[r²SCAN+rVV10 with HSE06 band edges] R-3c Al2O3 (01-12) with a Pm-3m MgPd (100) overlayer (remark: this method failed a lab check: a barrier's change between two metals on one substrate): Schottky barrier Φ_n = 3.89 eV, Schottky barrier Φ_p = 4.30 eV
[r²SCAN+rVV10 with HSE06 band edges] Pa-3 MgTe2(100) on F-43m GaN(100): VBO (MgTe2 relative to GaN) = 1.93 eV, CBO (MgTe2 relative to GaN) = 0.669 eV
[r²SCAN+rVV10] I4122 CdAs2 (100)/P63/mmc BN (0001) interface: work of separation W_sep = 0.228 J/m², shortest film–substrate distance = 3.22 Å, interfacial dipole energy = 1.00 eV
[r²SCAN+rVV10 with HSE06 band edges] Pbam Bi2Al4O9 (010) with an I41/amd WB (001) overlayer (remark: this method failed a lab check: a barrier's change between two metals on one substrate): Schottky barrier Φ_n = 1.25 eV, Schottky barrier Φ_p = 2.61 eV
[r²SCAN+rVV10 with HSE06 band edges] I41/amd LuPO4 (100)/P63/mmc MoSe2 (0001) heterostructure: VBO (LuPO4 relative to MoSe2) = -3.51 eV, CBO (LuPO4 relative to MoSe2) = 3.38 eV
[r²SCAN+rVV10 with HSE06 band edges] P42/nmc Nb4O5(100) on F-43m CdS(110) (remark: this method failed a lab check: a barrier's change between two metals on one substrate): Schottky barrier Φ_n = 0.0156 eV, Schottky barrier Φ_p = 2.09 eV
[r²SCAN+rVV10] I-4 ZnGa2Se4 (100)/F-43m GaAs (100) interface: shortest film–substrate distance = 2.41 Å
[r²SCAN+rVV10 with HSE06 band edges] Pnma Ba3GeO (010)/I4/mmm Sr4As2O (001) heterostructure: VBO (Ba3GeO relative to Sr4As2O) = 1.17 eV, CBO (Ba3GeO relative to Sr4As2O) = 0.00689 eV